Computed values

Compound  Case  Functional  Remark  Isotropic ⁶⁹Ga hyperfine coupling [MHz]  Principal ⁶⁹Ga hyperfine value (smallest in size) [MHz]  Principal ⁶⁹Ga hyperfine value (middle in size) [MHz]  Principal ⁶⁹Ga hyperfine value (largest in size) [MHz]
In-Ga-O in the amorphous phase (In:Ga at. ratio 1:5)  Ga atom (neighbours O at 1.88, 1.89, 1.97 and 2.02 Å; H at 1.68 Å; nearest metal Ga at 2.96 Å; 1.68 Å from the defect) at an O vacancy holding two H (charge +1; as two H on metals; the missing O was bonded to 1 In and 3 Ga; nearest metals Ga at 2.1 Å, Ga at 2.3 Å, In at 2.3 Å, Ga at 2.9 Å and In at 3.6 Å)  r2SCAN  a learned potential made the glass; the structure isn't a minimum in HSE06; this method's Ga and In couplings were 30 to 70% too small in two measured radicals; the isotropic part lacks core polarization; this form is never the stable one in HSE06  32.0  27.5  29.4  39.0
amorphous Ga-Zn oxide (Ga:Zn = 5:1)  Ga atom (neighbours O at 1.81, 1.86, 1.87 and 1.89 Å; nearest metal Ga at 3.09 Å; 5.15 Å from the defect) at an O vacancy holding one H (charge 0; as H on metal; the missing O was bonded to 2 Ga and 1 Zn; nearest metals Ga at 1.6 Å, Ga at 1.8 Å, Zn at 2.2 Å, Ga at 2.9 Å and Ga at 3.1 Å)  HSE06 on r2SCAN geometries  not checked against measurements; a learned potential made the glass; it may ionize in a larger cell; this method's Ga and In couplings were 30 to 70% too small in two measured radicals; the isotropic part lacks core polarization; this form is never the stable one in HSE06  142  139  140  147